In the lab, GeSe (Pnma) shows a formation enthalpy of -50.3 kJ/mol, or -0.26066 eV/atom (298.15 K). With r2SCAN+D4, we obtain for gamma-germanium monoselenide in #186 a ΔHf of -0.24 eV per atom.
With DFT-r2SCAN, we obtain for PtCs₄H₄ in #139 a ΔHf of -0.33 eV per atom.
Calculations on Zr₂AsPo₂ in #166 with r2SCAN+rVV10 yield a ΔHf of -1.02 eV per atom.
Calculations on PbSc2Br6Cl2 in P2 with rev-vdW-DF2 yield a ΔHf of -1.62 eV per atom.